First-principles data

When tetragonal CaSnTe2 [No. 129] is calculated with r2SCAN+rVV10, the atomic volume is 32 Å3/atom.